Computed values

At the LC-ωPBE-D3(BJ)/SMD//B3LYP-D4 level, the oxidation by aqueous H$_2$O$_2$ of the Si–Si bond in silicon modeled as a Si(SiH$_3$)(OH)$_2$–SiH$_3$ cluster (with 4 extra water molecules treated explicitly, 1 mol L⁻¹ etchant, oxidation via a multistep mechanism) (remark: this method missed its lab check; the change with temperature is unreliable) shows a log10 of the Eyring rate per bond in s⁻¹ (80 °C, 1 mol/L of etchant) of -4.9.
According to RPBE, the $\mathrm{B_{N}}$–$\mathrm{N_{B}}$ complex in hexagonal BN (at the measured lattice, charge 0, C1 but nearly Cs symmetry, local vibrational mode: the only one, shared by the defect's B and N) has a harmonic wavenumber (96-site cell, one k-point) of 1651 cm-1.
According to LAK ΔSCF on r2SCAN geometries, an O atom (neighbours Zn at 2.03 Å (which has 4 O), In at 2.12 Å (5 O), In at 2.20 Å (6 O), In at 2.38 Å (5 O); 3.1 Å from the defect) at an O vacancy holding one H (charge +1; as H on metal; the missing O was bonded to 3 In; nearest metals In at 1.9 Å, In at 2.0 Å, In at 2.1 Å, In at 3.6 Å and In at 3.7 Å) in amorphous In-Zn-O with In:Zn = 5:1 (remark: not checked against measurements; a learned potential made the glass; without the cell's charged background, about 0.2 eV higher per unit of positive charge) has a core-level O 1s binding-energy shift (relative to its element's mean in the defect-free film) of 0.21 eV.
At the HSE06 on r2SCAN+rVV10 geometries level, wurtzite GaN co-doped with Be (8.33% of cation sites) and Sn (8.33% of cation sites) (zero external stress, single Ga$_{40}$Be$_4$Sn$_4$N$_{48}$ SQS cell, concerted ferroelectric switching via layered hexagonal geometry) (remark: not checked against measurements) shows a switching barrier of 424.3 meV per formula unit.